{"compound": "monoclinic Ti₃Si₅Ge", "space_group": "#5", "method": "PBEsol", "formation energy [eV/atom]": -0.62}
{"compound": "rhombohedral Nb₂V₃Mo₂", "space_group": "#166", "method": "vdW-DF2", "electronic density of states near the Fermi level (within about 0.2 eV) [states/eV per atom]": 1.174}
{"compound": "monoclinic TiCo₂Al₅", "space_group": "#10", "method": "MACE-MPA-0 (machine-learned potential)", "G_H [GPa]": 47.80, "aggregate Young's modulus Y (VRH) [GPa]": 127.9, "ν_H": 0.337, "isotropic aggregate V_P [km s⁻¹]": 6.580, "polycrystalline transverse sound velocity [km s⁻¹]": 3.260, "θ_D from the mean sound velocity [K]": 453.4}
{"compound": "Zn8SeTe7", "space_group": "Pmm2", "system": "+3.6% shear strain between [100] and [001]", "method": "HSE06", "calculated band gap [eV]": 1.88}
{"compound": "Cd2FeO3Cl", "space_group": "P4/nmm", "method": "r2SCAN+D3(BJ)", "calculated band gap [eV]": 0.00}
{"compound": "HfTiGe", "space_group": "P-62m", "system": "+1% uniaxial strain along [11-20]", "method": "r²SCAN", "volume [Å3/atom]": 17.7}
{"compound": "tetragonal FeIr₂Rh", "space_group": "#119", "method": "PBEsol", "remark": "without LO-TO splitting", "highest Γ-point phonon frequency [cm⁻¹]": 219}
{"compound": "monoclinic Sn₇Ge₅", "space_group": "#8", "method": "PBEsol", "volume [Å3/atom]": 23.2}